Calculated properties

compound  system  method  remark  closest N(ads)–Ru(surf) contact [Å]  longest nitrogen-hydrogen bond length in the adsorbate [Å]  intramolecular N–N bond length of the adsorbed species [Å]
NH2NH adsorbate on Ru(10-15) predosed with 0.6 p-cymene per square nanometre  1.69 nm² cell, cymene: p-cymene  rev-vdW-DF2  the search may have missed a lower arrangement of the layer  2.05  1.04  1.46